DFT results

Ta2CrMn2Co (space group C2/m, #12)
functional: RPA@PBEsol
remark: doubtful: it includes the strain energy of another functional's geometry
energy relative to the composition-weighted average of Ta2CrMn3 and Ta2CrCo3 in their R-3m forms: 10.98 meV atom⁻¹